CoSn(BO$_{3}$)$_{2}$ (10$\bar{1}$4) (space group R$\bar{3}$), outermost layer 2 O, subsurface CoSnB$_{2}$O$_{2}$, from the bulk band edges | r²SCAN+U | electron affinity χ 3.77 eV
Cd$_{4}$BeTe$_{5}$ (110) (space group I$\bar{4}$), outermost layer half a plane of Te, subsurface Cd, from the bulk band edges | r²SCAN+rVV10 | electron affinity χ 4.27 eV
K$_{3}$Co$_{2}$F$_{7}$ (100) (space group C2), outermost layer F, subsurface K, from the bulk band edges | hybrid DFT (HSE06) | electron affinity χ 0.14 eV
Bi$_{3}$GaS$_{6}$ (130) (space group Cmc2$_{1}$), outermost layer S, subsurface BiS, from the bulk band edges | r²SCAN+rVV10 | electron affinity χ 4.18 eV